## AcSnSbO6 (P-31c)
r2SCAN meta-GGA results
enthalpy of formation: -2.37 eV/atom

## Tl4AgZn3F12 (Im-3m)
r2SCAN meta-GGA results
enthalpy of formation: -2.15 eV/atom

## Ba2Pd4Si3 (Cmce)
r2SCAN meta-GGA results
enthalpy of formation: -0.56 eV/atom

## orthorhombic Ca2PtGeSi2 (Fmmm, no. 69)
r2SCAN meta-GGA results
enthalpy of formation: -0.83 eV/atom

## monoclinic cupric selenite (C2/m, no. 12)
r2SCAN+U+rVV10 results
enthalpy of formation: -0.83 eV/atom
lab value: CuSeO3 (orthorhombic, Pbca): formation enthalpy = -431.5 kJ/mol (298 K)

## monoclinic Sr2CaSn6 (C2/m, no. 12)
r2SCAN meta-GGA results
enthalpy of formation: -0.46 eV/atom

## monoclinic K3YPu2O9 (C2, no. 5)
r2SCAN+U results
enthalpy of formation: -2.71 eV/atom

## monoclinic Sr2WN3 (C2/c, no. 15)
r2SCAN meta-GGA results
enthalpy of formation: -1.04 eV/atom